monoclinic As$_{2}$F$_{12}$Hg$_{3}$ in C2/m was studied in r2SCAN+D4, where its formation energy equals -2.0 eV/atom. Within r²SCAN, tetragonal Ge$_{2}$Ni$_{2}$U in I4/mmm is found to have a formation energy of -0.5 eV/atom. ClF·HF in P21 was studied in r2SCAN+D4, where its formation energy equals -1.0 eV/atom. Within r²SCAN, rhombohedral Ca$_{3}$Li$_{5}$MnN$_{6}$ in R3 is found to have a formation energy of -0.7 eV/atom. Within r²SCAN, trigonal Ga$_{3}$Rh$_{4}$Ru$_{2}$V$_{3}$ in P$\bar{3}$m1 is found to have a formation energy of -0.6 eV/atom. Within r2SCAN+rVV10, orthorhombic AgAsK$_{2}$Se$_{4}$ in Fddd is found to have a formation energy of -0.7 eV/atom. V3Si in P63/mmc was studied in GGA-PBE, where its formation energy equals -0.3 eV/atom. Experimentally, V3Si (Pm-3n) has a formation enthalpy of -36 kcal/mol, or -0.39 eV/atom (298 K). orthorhombic B$_{4}$YZn in Cmmm was studied in GGA-PBE, where its formation energy equals -0.3 eV/atom.